crystal, symmetry, system, method, result
rhombohedral Rb6(TeO3)TeF2, "R3m, rhombohedral", -, r2SCAN with independent particles and HSE06's gap, ε∞ (IPA) 3.19; Abbe no. 9.1; spread in the absorption edge across light polarizations 0.00 eV; theoretical maximum solar cell efficiency for a film 500 nm thick 2.7 %; absorption coefficient at 589 nm 0.00 per μm
Na3OBr, Pm-3m, -, r2SCAN+rVV10 with independent particles and r2SCAN+rVV10's gap, ε∞ (IPA) 3.05; spread in the absorption edge across light polarizations 0.00 eV
triclinic boron sulfide, "P1, triclinic", -, r2SCAN with independent particles and HSE06's gap, ε∞ (IPA) 4.45; Abbe no. 10.3; spread in the absorption edge across light polarizations 0.17 eV; absorption coefficient at 589 nm 0.00 per μm
monoclinic WO(P2O7), "C2/m, monoclinic", -, r2SCAN+rVV10 with independent particles and HSE06's gap, ε∞ (IPA) 3.48; Abbe no. 27.1; absorption coefficient at 589 nm 0.00 per μm
tetragonal Cs2CrCl6, "I4/mmm, tetragonal", "gap: HSE06, wavelength: 589, thickness: 500", r2SCAN+rVV10 with independent particles and HSE06's gap, ε∞ (IPA) 3.89
monoclinic CaSeBr, "P21/c, monoclinic", -, "an independent-particle absorption spectrum (r2SCAN, shifted to HSE06's gap)", ε∞ (IPA) 7.72; static birefringence Δn (IPA) 1.055; index of refraction n(λ → ∞) at the independent-particle level 2.78; calculated energy of the absorption threshold above the fundamental gap 0.56 eV
Ti2Ir2ZnSn2, I-42d, -, "an independent-particle absorption spectrum (r2SCAN, shifted to HSE06's gap)", ε∞ (IPA) 19.74; static birefringence Δn (IPA) 0.146; index of refraction n(λ → ∞) at the independent-particle level 4.44; spread in the absorption edge across light polarizations 0.07 eV; calculated energy of the absorption threshold above the fundamental gap 0.13 eV
monoclinic InHfBr3F2, "Cm, monoclinic", -, r2SCAN+rVV10 with independent particles and G0W0's gap, ε∞ (IPA) 3.53
tetragonal CuMgAsSe4, "I-4, tetragonal", -, r2SCAN+rVV10 with independent particles and HSE06's gap, ε∞ (IPA) 9.40; spread in the absorption edge across light polarizations 0.06 eV; absorption coefficient at 589 nm 43.56 per μm
Ca2BCF3, Pcca, -, r2SCAN+rVV10 with independent particles and HSE06's gap, ε∞ (IPA) 4.79; spread in the absorption edge across light polarizations 2.48 eV; theoretical maximum solar cell efficiency for a film 500 nm thick 26.1 %; absorption coefficient at 589 nm 33.66 per μm
KCuO2, Cmcm, -, "an independent-particle absorption spectrum (r2SCAN, shifted to HSE06's gap)", ε∞ (IPA) 3.49; static birefringence Δn (IPA) 0.609; index of refraction n(λ → ∞) at the independent-particle level 1.87; Abbe no. 13.7; calculated energy of the absorption threshold above the fundamental gap 0.56 eV
monoclinic RbSnBrF2, "P21/m, monoclinic", -, "an independent-particle absorption spectrum (r2SCAN+rVV10, shifted to HSE06's gap)", ε∞ (IPA) 3.38; spread in the absorption edge across light polarizations 0.71 eV; calculated energy of the absorption threshold above the fundamental gap 0.02 eV